PBE predicts that an Au substitutional on Pt (Au<sub>Pt</sub>) (site 3 of 3) in orthorhombic Pt<sub>3</sub>Ru<sub>5</sub> (Pmm2, #25) (with 16.7% gold) has a density of electronic states g(E) within roughly 0.4 eV on either side of the Fermi level of 1.171 states/eV per atom.
PBEsol gives the (0 1 0) surface of M'-type O<sub>4</sub>TaY (d<sub>slab</sub> = 16.6 Å) (remark: doubtful: it includes the strain energy of another functional's geometry) a surface energy of 0.75 J/m^2.
r²SCAN gives tetragonal Au<sub>2</sub>LaSi<sub>2</sub> (I4/mmm, #139) (-1% biaxial strain in the (001) plane) a density of electronic states g(E) within roughly 0.4 eV on either side of the Fermi level of 0.243 states/eV per atom.
SCAN predicts that the (0 1 0) surface of monoclinic Al<sub>3</sub>As<sub>2</sub>P (Cc, #9) (d<sub>slab</sub> = 17.9 Å) has an ionization potential (IP) of 5.70 eV.
LDA predicts that CuPt-ordered In<sub>0.5</sub>Ga<sub>0.5</sub>Sb (biaxial ε<sub>∥</sub> = -1.5% in (0001) ∥ {111}_cubic) has a theoretical HOMO-LUMO energy gap ΔE<sub>HL</sub> of 0.000 eV.
PBE+D3 predicts that a Ge substitutional on Sb (Ge<sub>Sb</sub>) (site 4 of 6) in triclinic SSb<sub>2</sub>Te<sub>2</sub> (P1, #1) (1 out of 12) has a theoretical HOMO-LUMO energy gap ΔE<sub>HL</sub> of 0.000 eV.
r²SCAN gives the (110) surface of PbBi (P4/mmm) (12.5 Å film) (remark: doubtful: the k-mesh, or the interpolation on it, may be too coarse) a density of electronic states g(E) within roughly 0.2 eV on either side of the Fermi level of 0.588 states/eV per atom.
PBE+D3(BJ) gives the (010) surface of AuCuSn2 (Imm2) (10.5 Å film) a density of electronic states g(E) within roughly 0.2 eV on either side of the Fermi level of 0.447 states/eV per atom.
r²SCAN predicts that the neutral Sr vacancy (V<sub>Sr</sub>) in orthorhombic CuO<sub>3</sub>Sr<sub>2</sub> (Immm, #71) (calculated in a cell of 30 atoms) (remark: doubtful: the average over energy may be far from the value at the Fermi level itself, and can even change the other way) has a density of electronic states g(E) within roughly 0.4 eV on either side of the Fermi level of 0.127 states/eV per atom.
HSE06+D3(BJ)-ATM predicts that I-AuBr (I41/amd) has a theoretical bandgap energy of 2.53 eV.
PBEsol gives tetragonal Ga<sub>2</sub>InSb<sub>3</sub> (I-4m2, #119) a volume per atom of 30.6 Å³ per atom.
LDA predicts that a freestanding sheet of orthorhombic ordered W<sub>0.5</sub>Mo<sub>0.5</sub>Se<sub>2</sub> (Pmmn, #59) (4-layer stack) has a reciprocal of the direction-averaged inverse hole effective mass of 0.902 m_0.